First-principles data

compound, symmetry, system, method, remark, result
orthorhombic Al6Fe, "Cmcm, orthorhombic", "Ga_Fe, 1 out of 4", r2SCAN-L, -, DOS within ~0.4 eV of E_F 0.430 states/eV per atom
orthorhombic IrRu7Si8, "Fmmm, orthorhombic", "neutral Ir_Si (next to 8 Ru), 32-atom supercell", optB88-vdW, doubtful, DOS within ~0.4 eV of E_F 0.396 states/eV per atom
tetragonal AlNb2Zr, "P4/mmm, tetragonal", "In_Al, 1 out of 8", r2SCAN+SOC, -, DOS within ~0.4 eV of E_F 0.892 states/eV per atom
orthorhombic SnTiSb, "Fddd, orthorhombic", -, HSE06 hybrid DFT, -, DOS within ~0.4 eV of E_F 0.418 states/eV per atom
hexagonal AuTa4SiC2, "P-6m2, hexagonal", -, DFT (PBEsol), -, DOS within ~0.4 eV of E_F 0.435 states/eV per atom
Mg6LaSc, P4/mmm, "W substituting for Sc, 1 in 4", DFT (PBEsol), -, DOS within ~0.4 eV of E_F 0.632 states/eV per atom
hexagonal MoTaSi, "P-62m, hexagonal", "Mn_Mo, 1 out of 9", HSE06 hybrid DFT, -, DOS within ~0.4 eV of E_F 0.234 states/eV per atom
cubic Pd7Y, "Fm-3m, cubic", "Ta_Y, 1 out of 4", AM05, doubtful, DOS within ~0.4 eV of E_F 1.038 states/eV per atom
orthorhombic Pd2BaP2, "Cmme, orthorhombic", -, DFT (PBEsol), -, DOS within ~0.4 eV of E_F 0.532 states/eV per atom
cubic AuCaBa3, "Pm-3m, cubic", "neutral v_Ca, 35-atom supercell", HSE06 hybrid DFT, -, DOS within ~0.4 eV of E_F 0.962 states/eV per atom
orthorhombic Al3W2Ge, "Amm2, orthorhombic", -, r2SCAN meta-GGA, -, DOS within ~0.4 eV of E_F 0.614 states/eV per atom
orthorhombic pentatantalum trisilicide, "Fmmm, orthorhombic", "Cr_Si (9-fold site), 1 out of 12", DFT (PBEsol), -, DOS within ~0.4 eV of E_F 0.456 states/eV per atom
tetragonal Al6CoLa, "P4/mmm, tetragonal", "Zn_Al (5-fold site), 1 out of 24", r2SCAN meta-GGA, -, DOS within ~0.4 eV of E_F 0.394 states/eV per atom
tetragonal Ga5Mn, "I4/mcm, tetragonal", -, WC, -, DOS within ~0.4 eV of E_F 0.591 states/eV per atom; spin polarization near E_F -36.97 %; largest local magnetic moment (spin contribution) 2.073 μB
trigonal Ni2CoTi2Si4, "P3m1, trigonal", "neutral v_Ni (next to 5 Si and 3 Ti), 36-atom supercell", SOGGA, -, DOS within ~0.4 eV of E_F 0.378 states/eV per atom
cubic In2La6NO, "Fm-3m, cubic", "neutral v_La, 40-atom supercell", HSE06 hybrid DFT, -, DOS within ~0.4 eV of E_F 0.456 states/eV per atom